When Sc₂InSbO₆ (space group #146) (at the lattice parameters of Sc₂BiSbO₆) is calculated with HSE, the calculated electronic band gap is 2.82 eV.
We ran HSE on the chromium zirconium selenide Cr₄ZrSe₈ (space group #164) (+2.25% (0001) biaxial strain) and found that its calculated electronic band gap is 0.00 eV.
When Nb₅Mo₄Co intermetallic (space group #123) is calculated with r²SCAN, the N(E) within ~0.2 eV of EF is 0.703 states/eV per atom.
We ran HSE on CsCdCl₂Br (space group #123) and found that its single-crystal elastic constant C33 is 52.17 GPa, its single-crystal elastic constant C44 is 11.59 GPa, its Poisson's ratio νH in the Hill approximation is 0.296, its polycrystalline longitudinal sound velocity is 3.438 km s⁻¹, its transverse elastic wave velocity in the polycrystal is 1.851 km s⁻¹ and its Debye temperature ΘD from the average sound velocity is 195.4 K.
When the aluminum vanadium carbide Al₄V₃C₆ (space group #166) is calculated with SevenNet-l3i5 (machine-learned potential), the bulk modulus B is 197 GPa.
We ran DFT-LDA on HfCrIr₆ intermetallic (space group #123) and found that its bulk modulus B is 345 GPa.
When the cesium chromium telluride CsCrTe₂ (space group #160) (+1% (0001) biaxial strain) is calculated with GGA-PBEsol (remark: doubtful), the hole effective mass mh* harmonically averaged over directions is 1.499 m0.
We ran r²SCAN on the barium tin telluride Ba₂SnTe₃ (space group #15) (+1.5% (001) biaxial strain) (remark: doubtful) and found that its hole effective mass mh* harmonically averaged over directions is 1.080 m0.